compound & symmetry & system & method & remark & result \\
\hline
SrCuSn3 & Cmmm & (131) surface & RPBE & on (131), N next to Sr, H to Sn and Sr & barrier to splitting gaseous NH3 in RPBE 1.02 eV; barrier to splitting adsorbed NH3 in RPBE 1.59 eV; transition-state energy for splitting NH3 in RPBE 1.020 eV; energy of NH3's fragments side by side in RPBE 0.43 eV \\
InSc$_{2}$Se(10-10) & No. 194 & - & RPBE & on (10−10), next to Sc & barrier to splitting gaseous NH3 in RPBE 0.26 eV; barrier to splitting adsorbed NH3 in RPBE 0.99 eV; transition-state energy for splitting NH3 in RPBE 0.262 eV \\
In$_{3}$ZnSr(112) & No. 107 & - & RPBE & on the Zn side of (112), N next to Sr, H to In, Sr and Zn & barrier to splitting gaseous NH3 in RPBE 1.15 eV; barrier to splitting adsorbed NH3 in RPBE 1.72 eV; transition-state energy for splitting NH3 in RPBE 1.155 eV \\